DFT results

AlCl3/Cu2O(111), clean surface (molecular adsorption, coverage 0.81 nm⁻²) was studied in HSE06-D3//r2SCAN+rVV10 (remark: not checked against measurements; distant slab atoms move, so it may depend on the cell's size; counts from the monomer, though the vapour can be largely dimers; the surface is metastable, as it has a lower form), where its adsorption energy (negative if bound) equals -3.93 eV.